DFT results

1. 4H-SiC, Cd replacing C, 2b site, 4 Si neighbours, mean distance 1.88 Å, μ_i = μ_i(elemental phase): HSE06 hybrid DFT (remark: not checked against measurements) formation energy with the Fermi level at midgap 9.85 eV, lowest-formation-energy charge state at midgap 1 e, formation energy at the VBM for charge state +4 5.37 eV, formation energy at the VBM for charge state +3 5.85 eV, formation energy at the VBM for charge state +2 6.86 eV, formation energy at the VBM for charge state +1 8.28 eV
2. GaN, W replacing Ga, Δμ_i = 0 for all elements, relative to the elemental phases: r²SCAN with HSE06 band edges (remark: not checked against measurements) formation energy with the Fermi level at midgap 2.14 eV, lowest-formation-energy charge state at midgap 2 e